{"compound": "Eu₂CN₂O₂", "space_group": "P-3m1", "method": "PBEsol+SOC", "density of states within about 0.2 eV of the Fermi level [states/eV per atom]": 1.536, "largest spin moment on one atom [μB]": 5.998, "largest orbital moment on one atom, in size [μB]": 1.110}
{"compound": "Y₄PSe₂S", "space_group": "P2/m", "method": "WC", "density of states within about 0.2 eV of the Fermi level [states/eV per atom]": 0.366}
{"compound": "WInOBr₄", "space_group": "C2/m", "system": "-4.5% (100) biaxial strain", "method": "r2SCAN+rVV10", "density of states within about 0.2 eV of the Fermi level [states/eV per atom]": 0.781}
{"compound": "Ga₂Al₂NSb₃", "space_group": "Cm", "method": "r²SCAN", "density of states within about 0.2 eV of the Fermi level [states/eV per atom]": 0.132}
{"compound": "FeIrPt₆", "space_group": "I4/mmm", "method": "r²SCAN", "density of states within about 0.2 eV of the Fermi level [states/eV per atom]": 0.721, "spin polarisation near the Fermi level [%]": 10.22, "largest spin moment on one atom [μB]": 3.510}
{"compound": "Mo₃CrAl₂C₂", "space_group": "P3m1", "method": "WC", "density of states within about 0.2 eV of the Fermi level [states/eV per atom]": 0.663}
{"compound": "Dy₃Zn₃Si₂Ge", "space_group": "P-62m", "method": "HSE", "density of states within about 0.2 eV of the Fermi level [states/eV per atom]": 0.498, "spin polarisation near the Fermi level [%]": 30.07, "largest spin moment on one atom [μB]": 5.118}
{"compound": "LaPd", "space_group": "Pnma", "system": "in the unit cell of PuPd", "method": "BEEF-vdW", "density of states within about 0.2 eV of the Fermi level [states/eV per atom]": 0.817}